Simulation summary

Task: estimate the PBEsol result for the ScVB4(11-20) surface in P6/mmm (9.1 Å film).
Answer: electronic density of states near the Fermi level (within about 0.2 eV) 0.308 states/eV per atom

Task: estimate the PBEsol result for the LaIrAl2(110) surface in Cmcm (7.8 Å film).
Answer: electronic density of states near the Fermi level (within about 0.2 eV) 0.743 states/eV per atom

Task: estimate the HSE06 result for the La6ZnIn(100) surface in I4/mmm (5.3 Å film).
Answer: electronic density of states near the Fermi level (within about 0.2 eV) 1.083 states/eV per atom

Task: estimate the TM result for a (001) film of Ni4Au2Si7 (about 8 Å thick, with Co for the outermost Ni).
Answer: electronic density of states near the Fermi level (within about 0.2 eV) 0.583 states/eV per atom

Q: What does r²SCAN give for a (001)-oriented slab of neodymium monotelluride (NdTe) (about 10 Å thick, with La for the outermost Nd)?
A: The electronic density of states near the Fermi level (within about 0.2 eV) is 0.998 states/eV per atom, the spin polarization near EF is 61.66 % and the largest atomic spin magnetic moment is 3.143 μ_B.

Q: What does BEEF-vdW give for the PdCuZnAl(110) surface in F-43m (6.3 Å film) (remark: doubtful: the k-mesh, or the interpolation on it, may be too coarse)?
A: The electronic density of states near the Fermi level (within about 0.2 eV) is 0.350 states/eV per atom.

Task: estimate the r²SCAN result for a (11-20) film of MgYAu4Zn2 (about 9 Å thick).
Answer: electronic density of states near the Fermi level (within about 0.2 eV) 0.435 states/eV per atom

Task: estimate the r2SCAN+rVV10 result for the (11-20) surface of Sc4PtNi2Au in R-3m (4.6 Å film) (remark: doubtful).
Answer: electronic density of states near the Fermi level (within about 0.2 eV) 0.930 states/eV per atom

Task: estimate the PBEsol result for the tetragonal barium iron arsenide(101) surface in I4/mmm (7.5 Å film).
Answer: electronic density of states near the Fermi level (within about 0.2 eV) 0.797 states/eV per atom, spin polarization near EF -29.95 % and largest atomic spin magnetic moment 1.862 μ_B

Task: estimate the r2SCAN+SOC result for the (010) surface of NbVMo2B4 in Amm2 (7.9 Å film).
Answer: electronic density of states near the Fermi level (within about 0.2 eV) 0.703 states/eV per atom

Task: estimate the PBEsol result for the (110) surface of MnFe2Ni3 in Amm2 (4.9 Å film).
Answer: electronic density of states near the Fermi level (within about 0.2 eV) 1.159 states/eV per atom, spin polarization near EF -49.00 % and largest atomic spin magnetic moment 3.649 μ_B

Task: estimate the r²SCAN result for VCr4Al in P4/mmm (remark: doubtful).
Answer: electronic density of states near the Fermi level (within about 0.2 eV) 0.498 states/eV per atom, spin polarization near EF 18.39 % and largest atomic spin magnetic moment 2.209 μ_B

Q: What does HSE06 give for the Mn2ZnC(11-20) surface in R3m (8.4 Å film)?
A: The electronic density of states near the Fermi level (within about 0.2 eV) is 0.229 states/eV per atom, the spin polarization near EF is 9.40 % and the largest atomic spin magnetic moment is 3.267 μ_B.

Q: What does LDA give for the (100) surface of Sc4AsTe3 in I4/mmm (5.7 Å film)?
A: The electronic density of states near the Fermi level (within about 0.2 eV) is 0.746 states/eV per atom.

Task: estimate the PBEsol result for the MnP-type platinum monogermanide(110) surface (9.4 Å film).
Answer: electronic density of states near the Fermi level (within about 0.2 eV) 0.428 states/eV per atom

Task: estimate the LDA result for the (001) surface of TiCuB in Cmcm (6.0 Å film).
Answer: electronic density of states near the Fermi level (within about 0.2 eV) 0.680 states/eV per atom

Q: What does PBEsol give for the Ti2Al5(100) surface in C2/m (17.0 Å film)?
A: The electronic density of states near the Fermi level (within about 0.2 eV) is 0.726 states/eV per atom.

Q: What does HSE06 give for MgPt2Al in P4/mmm?
A: The electronic density of states near the Fermi level (within about 0.2 eV) is 0.226 states/eV per atom and the mean magnitude of the group velocity on the Fermi surface is 8.868 10⁵ m/s.

Q: What does PBEsol give for a (10-10)-oriented slab of YPt2Ga (about 11 Å thick (on the ordered crystal's own axes))?
A: The electronic density of states near the Fermi level (within about 0.2 eV) is 0.481 states/eV per atom.

Q: What does PBEsol give for the Ti2WCo3Ge3(010) surface in Amm2 (20.9 Å film)?
A: The electronic density of states near the Fermi level (within about 0.2 eV) is 0.827 states/eV per atom, the spin polarization near EF is -10.89 % and the largest atomic spin magnetic moment is 1.008 μ_B.

Q: What does PBEsol give for the Y6Al2C(111) surface in Fm-3m (5.5 Å film)?
A: The electronic density of states near the Fermi level (within about 0.2 eV) is 1.315 states/eV per atom.

Q: What does HSE06 give for a (10-10)-oriented slab of GdLa2O3 (about 9 Å thick (on the ordered crystal's own axes), with Lu for the outermost La)?
A: The electronic density of states near the Fermi level (within about 0.2 eV) is 0.172 states/eV per atom, the spin polarization near EF is -6.58 % and the largest atomic spin magnetic moment is 7.014 μ_B.

Q: What does PBEsol give for the Mg3PdIn(110) surface in C2/m (8.3 Å film) (remark: doubtful)?
A: The electronic density of states near the Fermi level (within about 0.2 eV) is 0.362 states/eV per atom.

Task: estimate the HSE06 result for a (110) film of MgNi2Ga (about 8 Å thick, with In for the outermost Ga) (remark: doubtful).
Answer: electronic density of states near the Fermi level (within about 0.2 eV) 0.342 states/eV per atom

Task: estimate the HSE06 result for the (001) surface of MoAl in Fd-3m (6.2 Å film).
Answer: electronic density of states near the Fermi level (within about 0.2 eV) 0.429 states/eV per atom

Q: What does r2SCAN+SOC give for the SrCaAu2Zn2(11-20) surface in P-3m1 (4.5 Å film)?
A: The electronic density of states near the Fermi level (within about 0.2 eV) is 0.573 states/eV per atom.

Task: estimate the vdW-DF3-opt1 result for the AuGa(11-20) surface in P6_3/mmc (9.6 Å film).
Answer: electronic density of states near the Fermi level (within about 0.2 eV) 0.434 states/eV per atom

Task: estimate the r2SCAN+SOC result for the Ir3PtAl4(110) surface in P4/mmm (4.1 Å film).
Answer: electronic density of states near the Fermi level (within about 0.2 eV) 0.556 states/eV per atom

Q: What does r²SCAN give for the Ti3Nb2(001) surface in I4/mmm (21.8 Å film)?
A: The electronic density of states near the Fermi level (within about 0.2 eV) is 1.643 states/eV per atom.

Q: What does HSE06 give for the AgTeSe4(110) surface in P2/c (4.0 Å film)?
A: The electronic density of states near the Fermi level (within about 0.2 eV) is 0.221 states/eV per atom.

Task: estimate the r2SCAN+SOC result for the ZrAgAl(10-10) surface in P-62m (5.9 Å film).
Answer: electronic density of states near the Fermi level (within about 0.2 eV) 1.157 states/eV per atom

Task: estimate the r²SCAN result for the (010) surface of Mg7Zn2Al2 in C2/m (8.2 Å film) (remark: doubtful).
Answer: electronic density of states near the Fermi level (within about 0.2 eV) 0.390 states/eV per atom